Formula, Case, Functional, Remark, Result
bare TiN(100), "reaction [C8H17O3P]H* + Ru(EtCp)2 → [C8H17O3P]Ru(EtCp)* + EtCpH (Ru(EtCp)2 = bis(ethylcyclopentadienyl)ruthenium) at a full inhibitor layer of octylphosphonic acid (bound by OctPO3H2 → PC8H18O3* + ½ H2; 5.0 per nm²), 1.78 nm² cell, gas at 10 Pa", transition-state theory on r²SCAN+rVV10, "not checked against measurements; from a constrained structure, not a true saddle; its electronic state is in doubt; the final products' energy is unknown; with estimated vibrations", "log10 of the site-normalised net rate (s⁻¹) at 150 °C, parallel reactions not considered -91.3; log10 of the site-normalised net rate (s⁻¹) at 250 °C, parallel reactions not considered -74.0; log10 of the site-normalised net rate (s⁻¹) at 350 °C, parallel reactions not considered -62.3"
amorphous SiO2 with 4.1 OH per nm², "reaction O-[C3H9Si]* + Y(MeCp)3 → O-Y(MeCp)2* + [C3H9Si]MeCp (Y(MeCp)3 = tris(methylcyclopentadienyl)yttrium) at a full inhibitor layer of (dimethylamino)trimethylsilane (bound by SiMe3(NMe2) + H* → SiC3H9* + C2H7N; 2.8 per nm²), less one molecule per cell,, 1.45 nm² cell", optB88-vdW//r²SCAN+rVV10, not checked against measurements; one patch of a glass that a learned potential made; the slab has a lower form, "reaction energy to the adsorbed products, relative to the separated reactants -0.02 eV; E(separated products) − E(separated reactants) 0.13 eV"
"Si-H/NH-terminated β-Si3N4(0001) (6.0 and 6.0 nm⁻², respectively)", "reaction Si-H* + MoCl5 → Si-Cl* + MoHCl4, 1.50 nm² cell, gas at 10 Pa", transition-state theory on optB88-vdW//r²SCAN+rVV10, r2SCAN+rVV10 missed its lab check on sticking probabilities; with estimated vibrations, log10 of the reverse rate constant in s⁻¹ at 250 °C 2.5; log10 of the reaction probability at 250 °C -9.1
amorphous Al2O3 with 7.2 OH per nm², "reaction O-[C4H11Si]* + MoO2Cl2 → O-MoOCl2(O[C4H11Si])* at a full inhibitor layer of butylsilane (bound by SiH3(nBu) + H* → SiC4H11* + H2; 2.7 per nm²), 1.11 nm² cell", optB88-vdW//r²SCAN+rVV10, "not checked against measurements; from a constrained structure, not a true saddle; one patch of a glass that a learned potential made; the slab has a lower form", E_TS relative to the separated reactants 0.03 eV; E_a from the adsorbed state 0.86 eV
amorphous HfO2 with 6.7 OH per nm², "tris(methylcyclopentadienyl)yttrium adsorbed on a full inhibitor layer of (dimethylamino)trimethylsilane (bound by SiMe3(NMe2) + H* → SiC3H9* + C2H7N; 2.5 per nm²), less one molecule per cell,, 1.19 nm² cell", transition-state theory on HSE06-D3(BJ)//r²SCAN+rVV10, not checked against measurements; one patch of a glass that a learned potential made; with estimated vibrations, Arrhenius activation energy for molecular desorption (250 °C) 1.14 eV; decadic logarithm of the molecular desorption rate constant in s⁻¹ at 150 °C 4.7; decadic logarithm of the molecular desorption rate constant in s⁻¹ at 250 °C 7.3; decadic logarithm of the molecular desorption rate constant in s⁻¹ at 350 °C 9.0
clean (110) surface of molybdenum, "reaction [C6H5N]H* + Mo(MeCp)(CO)2(NO) → [C6H5N]Mo(CO)2(NO)* + MeCpH (Mo(MeCp)(CO)2(NO) = dicarbonyl(methylcyclopentadienyl)(nitrosyl)molybdenum) at a full inhibitor layer of aniline (bound by aniline → C6H6N* + ½ H2; 2.6 per nm²), 1.54 nm² cell, gas at 10 Pa", transition-state theory on optB88-vdW//r²SCAN+rVV10, "not checked against measurements; an upper limit; from a constrained structure, not a true saddle; the true top may be higher; with estimated vibrations", "log10 of the first-order rate constant for reaction of the adsorbed species, in s⁻¹, at 250 °C -14.6"
"W(110)-(2×1)-O (0.5 ML, threefold hollow sites)", "reaction MoCl5 → MoCl4* + Cl* at a full inhibitor layer of (dimethylamino)trimethylsilane (bound by SiMe3(NMe2) → SiC3H9* + C2H6N*; 1.2 per nm²), 1.70 nm² cell", r²SCAN+rVV10, -, r‡(Mo–Cl) for the reacting atoms 3.21 angstrom; r‡(Cl–W) for the reacting atoms 3.67 angstrom; r‡(Mo–O) for the reacting atoms 2.22 angstrom
"model native oxide of Mo: a-MoO3, 4.1 OH nm⁻²", "MoCl5 adsorbed on a full inhibitor layer of bis(dimethylamino)dimethylsilane (bound by SiMe2(NMe2)2 + H* → SiC4H12N* + C2H7N; 2.0 per nm²), 1.46 nm² cell", transition-state theory on r²SCAN+rVV10, not checked against measurements; a structure isn't fully relaxed; one patch of a glass that a learned potential made; with estimated vibrations, Arrhenius activation energy for molecular desorption (400 °C) 0.78 eV; log10 of the frequency factor for molecular desorption in s⁻¹ at 400 °C 18.3; decadic logarithm of the molecular desorption rate constant in s⁻¹ at 250 °C 10.8; decadic logarithm of the molecular desorption rate constant in s⁻¹ at 400 °C 12.5
wurtzite CoO(0001) with 5.7 bridging OH per nm² (a model of native cobalt oxide), "tricarbonyl(trimethylenemethane)ruthenium adsorbed on a full inhibitor layer of butylphosphonic acid (bound by BuPO3H2 → PC4H10O3* + H*; 2.8 per nm²), 1.40 nm² cell, gas at 10 Pa", transition-state theory on r²SCAN+rVV10, not checked against measurements; with estimated vibrations, "log₁₀ of the equilibrium fractional surface coverage of the undissociated molecule at 250 °C, reactions excluded -8.5"
"Cu(100) + ½ ML Cl (4-fold hollow, c(2×2))", "reaction RuO4 → RuO3* + O*, 1.01 nm² cell", r²SCAN+rVV10, not checked against measurements; other bonds change too, "reaction energy from the separated reactants to the adsorbed products, with the surface annealed -0.56 eV"
"Si0.5Ge0.5(100)-(2×1), with one H on each dimer atom", "reaction MoO2Cl2 → MoO2Cl2* (in which the surface's Ge-Si bond parts), 1.22 nm² cell", r²SCAN+rVV10, one random arrangement of the alloy, d_TS(O–Si) of the bond formed in the reaction 1.74 angstrom; d_TS(Ge–Si) of the bond cleaved in the reaction 2.68 angstrom; lower limit of the transition-state imaginary frequency 112 1/cm
"OH-terminated disordered RuO2 layer on Ru(0001) at 3.8 OH/nm², modelling native ruthenium oxide", "H2O adsorbed on a full inhibitor layer of acetic acid (bound by AcOH + OH* → C2H3O2* + H2O; 3.8 per nm²), 1.57 nm² cell", r²SCAN+rVV10, this method missed its lab check on layers' densities and losses; one patch of a glass that a learned potential made, energy change on adsorption of the intact molecule (negative if bound) -1.34 eV
a-Ta2O5 (4.7 OH/nm²), "dicarbonyl(methylcyclopentadienyl)(nitrosyl)molybdenum adsorbed, 1.27 nm² cell, gas at 10 Pa", transition-state theory on optB88-vdW//r²SCAN+rVV10, not checked against measurements; one patch of a glass that a learned potential made; the slab has a lower form, "log₁₀ of the equilibrium fractional surface coverage of the undissociated molecule at 250 °C, reactions excluded -2.0"
clean (0001) surface of ruthenium, "reaction C2H5S* → C2H4 + SH* at a full inhibitor layer of diethyl disulfide (bound by Et2S2 → 2 C2H5S*; 2.5 per nm²), 1.57 nm² cell", r²SCAN+rVV10, this method missed its lab check on layers' densities and losses; a higher saddle may lie on the way; the saddle may be that of another motion, activation energy (E_act) 1.59 eV
bare Co(0001), "reaction [C2H5O]* + HfCl4 → Cl* + [C2H5O]HfCl3 at a full inhibitor layer of ethanol (bound by EtOH → C2H5O* + ½ H2; 5.4 per nm²), 1.47 nm² cell, gas at 10 Pa", transition-state theory on r²SCAN+rVV10, "not checked against measurements; a lower path may exist; from a constrained structure, not a true saddle; the top may be a constrained point on the way into the layer; with estimated vibrations", "log10 of the site-normalised net rate (s⁻¹) at 150 °C, parallel reactions not considered -6.9; log10 of the site-normalised net rate (s⁻¹) at 250 °C, parallel reactions not considered -5.7; log10 of the site-normalised net rate (s⁻¹) at 350 °C, parallel reactions not considered -4.9"
"amorphous WO3 with 4.1 OH per nm² (a model of tungsten's native oxide), carrying the product of O-H* + Ru(dmbd)(CO)3 → O-Ru(CO)3(dmbd·H)*", "reaction Ru(CO)3(dmbd·H)* + H2 → RuH(CO)3* + dmbd·H2, 1.46 nm² cell, gas at 10 Pa", transition-state theory on rev-vdW-DF2//r²SCAN+rVV10, not checked against measurements; a higher saddle may lie on the way; one patch of a glass that a learned potential made, "activation energy of the reaction from the adsorbed state, from the local Arrhenius slope at 250 °C 1.16 eV; log10 of the first-order rate constant for reaction of the adsorbed species, in s⁻¹, at 250 °C 1.0; log10 of the reverse rate constant in s⁻¹ at 250 °C 7.1; log10 of the reaction probability at 250 °C -11.9"
bare Mo(110) versus amorphous SiO2 with 4.1 OH per nm², "initial uptake of AlCl3 with no inhibitor, precursor at 10 Pa", transition-state theory on rev-vdW-DF2//r²SCAN+rVV10 (no better than guessing on published processes), "this method missed its lab check on sticking probabilities; first steps on ideal surfaces, not a film's selectivity; one patch of a glass that a learned potential made; the reference surface relaxed to a lower form; the slab has a lower form; this approach missed its lab check on selectivity; uptake on Mo(110) may be too high; uptake on SiO2 may be too high", log10 of the ratio of the uptake rate on Mo(110) to that on SiO2 at 150 °C 0.0; log10 of the ratio of the uptake rate on Mo(110) to that on SiO2 at 250 °C 0.0; log10 of the ratio of the uptake rate on Mo(110) to that on SiO2 at 350 °C 0.0
4H-SiC(0001) with 1 ML of OH (one atop each surface Si), "reaction O-H* + HfCp(NMe2)3 → O-Hf(NMe2)3* + CpH (HfCp(NMe2)3 = (cyclopentadienyl)tris(dimethylamido)hafnium), 0.98 nm² cell", rev-vdW-DF2//r²SCAN+rVV10, not checked against measurements; on the hexagonally stacked one of this polytype's two terraces; other bonds change too, E(separated products) − E(separated reactants) -0.97 eV
"hydroxylated hexagonal La2O3(0001), with 10.0 OH per nm²", "reaction [C6H6N]* + MoO2Cl2 → Cl* + [C6H6N]MoO2Cl at a full inhibitor layer of aniline (bound by aniline + OH* → C6H6N* + H2O; 3.3 per nm²), 1.20 nm² cell, gas at 10 Pa", transition-state theory on HSE06-D3(BJ)//r²SCAN+rVV10, "not checked against measurements; other bonds change too; the separated products may be too high; the slab has a lower form; the surface has many forms, and lower ones may exist; with estimated vibrations", log10 k in s⁻¹ for the product desorption step at 400 °C 11.3